Computed values

At the DFT (r2SCAN) level, SrRhRuO$_{6}$ (P312) shows a mean Bader basin volume (Sr) of 17.8 Å³, a mean Bader basin volume (Rh) of 10.6 Å³, a mean Bader basin volume (Ru) of 9.7 Å³ and a mean Bader basin volume (O) of 14.2 Å³. According to DFT (r2SCAN), W$_{5}$Mo (Cmmm) has a mean Bader basin volume (W) of 16.1 Å³ and a mean Bader basin volume (Mo) of 14.8 Å³.